Simulation summary

Crystal; Case; Functional; Remark; Result
wurtzite AlN; nearest-neighbor Sc_Al–Sc_Al pair, charge 0, atom: N with 2 Al at 1.85 to 1.86 Å and 2 Sc at 2.03 to 2.06 Å, 2.0 Å from the defect; HSE06 ΔSCF on r2SCAN geometries; such values missed their lab check; N 1s BE shift vs. pristine crystal -0.55 eV
hydroxylated monoclinic HfO2(-111), with 2.3 terminal OH and 2.3 bridging OH per nm²; "N atom (bonded to C and W; one of 2 alike) of intact adsorbed W(NtBu)2(NMe2)2, coverage 0.57 per nm²"; PBEsol ΔSCF on r2SCAN+rVV10 geometries; "not checked against measurements; at best metastable, as a reacted form is lower"; core-level N 1s binding-energy shift (relative to N bonded to C and W in gaseous W(NtBu)2(NMe2)2) 0.19 eV